At the r2SCAN+rVV10 level, wurtzite GaN alloyed with Lu at 50% of the cation sites (stress-free, one quasi-random Ga24Lu24N48 cell, single domain) (remark: not checked against measurements) shows a piezoelectric constant e33 of 2.41 C/m², a piezoelectric constant e31 of -0.62 C/m², a piezoelectric constant e15 of -0.20 C/m² and a piezoelectric constant e31,f of a clamped film of -2.41 C/m².